DFT results

As measured, Cu2In (P63/mmc) has a formation enthalpy of -24 kJ/mol (η). DFT-PBEsol predicts that eta-Cu2In [P63/mmc] has a formation energy of 0.0 eV per atom.
WC gives Ba3WO6 (barium tungsten oxide) [R-3] (remark: doubtful: it includes the strain energy of another functional's geometry) a formation energy of -2.7 eV per atom.
DFT-PBEsol gives PdRu5GeSi5 [P4mm] a formation energy of -0.4 eV per atom.
DFT-PBE gives Pt3Cd3Ge2 [Pmm2] a formation energy of -0.1 eV per atom.
SevenNet-0 (machine-learned potential) gives Cd2SeTe [Pmc21] a formation energy of -0.6 eV per atom.
DFT (LDA) predicts that a free-standing 2D crystal of SnPtS2Se2 (remark: doubtful: it includes the strain energy of another functional's geometry) has a formation energy of -0.4 eV per atom.
MACE-MPA-0+D3(BJ) (machine-learned potential) predicts that LuGaAl2O6 (lutetium gallium aluminum oxide) [R3] has a formation energy of -3.1 eV per atom.
DFT (LDA) gives ordered PtIn1.25Ga0.75 [P-43m] (remark: doubtful: it includes the strain energy of another functional's geometry) a formation energy of -0.4 eV per atom.
rVV10 gives CaSnO2 (calcium tin oxide) [P4mm] a formation energy of -2.1 eV per atom.
DFT-PBEsol gives intermetallic RuMnAl2 [P4/mmm] a formation energy of -0.4 eV per atom.
DFT-PBEsol predicts that TiPtSi [Pnma] has a formation energy of -1.1 eV per atom.
SevenNet-0+D3(BJ) (machine-learned potential) gives ordered InP0.2As0.8 [R3m] a formation energy of -0.2 eV per atom.